formula	space group	system	method	remark	result
SSe2	No. 4	neutral S vacancy (V_{S}), 48-atom cell, S-rich	HSE06+D3(BJ)	doubtful: it includes the strain energy of another functional's geometry	defect formation energy 1.54 eV
HfPt9Sc2	No. 123	neutral Hf-on-Sc antisite (Hf_{Sc}), 24-atom cell, from the pure elements	DFT (LDA)	doubtful: it includes the strain energy of another functional's geometry	defect formation energy -0.39 eV
C3Hf2V	No. 139	(110) surface plane, 6.7 Å film	DFT-PBEsol	-	work function 3.73 eV
Hf3VZn8	No. 8	-	PBEsol+DMFT	-	largest lasting moment of a d shell in the paramagnet 2.764 μB; largest instantaneous moment of a d shell 3.136 μB
Fe2Ge2Y	No. 139	-	HISS	doubtful: the cells may be in different spin or electronic states, so their differences needn't come from the stated change	density of states within about 0.4 eV of the Fermi level 0.314 states/eV per atom; spin polarisation near the Fermi level -0.06 %; largest spin moment on one atom 1.497 μB
ScCu4Al	F-43m	Ge substituting for Al, 1 in 4	hybrid DFT (HSE06)	-	density of states within about 0.4 eV of the Fermi level 0.226 states/eV per atom
ordered NaCl0.8Br0.2	No. 12	-	TASK	doubtful	hole mass (harmonic mean over directions) 1.931 m_e
Fe2RhAu	I4/mmm	-	AM05	-	theoretical band gap 0.00 eV
RhCo	-	(110) film, about 9 Å thick ({100} on the underlying cubic axes)	DFT-PBEsol	-	work function 4.94 eV
VMo2NbS8	Cm	neutral Mo vacancy (site 2 of 2), 24-atom cell	r2SCAN+D3(BJ)	doubtful: the cell, or its vacuum, may be too small for this result	density of states within about 0.4 eV of the Fermi level 0.358 states/eV per atom
Al2Cu2Zn	No. 59	-	r2SCAN+rVV10	-	density of states within about 0.2 eV of the Fermi level 0.220 states/eV per atom
NaO6Pb2Ru	No. 14	(001) surface plane, 12.1 Å film	hybrid DFT (HSE06)	doubtful: it includes the strain energy of another functional's geometry	surface energy 0.46 J/m2
Ni6Pt5V	No. 71	neutral vanadium-on-Pt antisite (site 2 of 3), 36-atom cell	DFT (r2SCAN)	-	density of states within about 0.4 eV of the Fermi level 1.188 states/eV per atom
BCr	-	(100)-oriented slab, about 9 Å thick	DFT (r2SCAN)	-	density of states within about 0.2 eV of the Fermi level 0.734 states/eV per atom
As2Ga4In3Sb5	No. 1	neutral As vacancy (V_{As}) (next to 3 Ga and 1 In), 28-atom cell	TM	-	theoretical gap between filled and empty levels 0.000 eV
Ti3TaNb	C2/m	(110) surface, 6.4 Å film	DFT (r2SCAN)	-	density of states within about 0.2 eV of the Fermi level 1.490 states/eV per atom